Computed values

AM05 predicts that stishovite (silicon(IV) oxide) in No. 136 (-3.6% axial strain in the [110] direction) has an electron effective mass of 0.52 electron masses. As measured, SiO2 (amorphous) has an electron mass of 0.5 m_e (film, tunnelling effective mass, thermally grown thin oxide, Fowler-Nordheim tunnelling). DFT-LDA predicts that CuAu-ordered GaAlN₂ ((001) in-plane biaxial strain of +1.6%) has an electron effective mass of 0.28 electron masses. DFT-LDA predicts that H2CdO2 in P-3m1 (-2.4% biaxial strain in the (0001) plane) has an electron effective mass of 0.31 electron masses. DFT (PBE) gives lithium fluoride in No. 225 an electron effective mass of 0.84 electron masses. DFT (PBE) predicts that Ga₂AlAs₃ in No. 119 (uniaxial strain ∥ [100]: +2.25%, transverse dimensions constant) has an electron effective mass of 0.05 electron masses. revPBE+D3 predicts that rutile tin(IV) oxide (at a pressure of 12 GPa) has an electron effective mass of 0.17 electron masses. When SnO2 (P42/mnm) at ambient pressure is measured, the electron mass is 0.3 m_e (density-of-states). DFT (PBE) gives zinc blende indium monophosphide in No. 216 (uniaxial strain ∥ [111]: +2.4%, transverse dimensions constant) (remark: doubtful: the gap is so narrow that the bands may be inverted) an electron effective mass of 0.03 electron masses. In experiments on unstrained InP (zincblende, F-43m), the electron mass is 0.08 m_e (298 K). DFT-LDA gives CaC2-type barium dioxide (at a pressure of 7.5 GPa) an electron effective mass of 0.51 electron masses.